First-principles data

* Bi4Pd3RhBa2 (space group P-4m2): r2SCAN+rVV10 V/N 25.8 Å^3/atom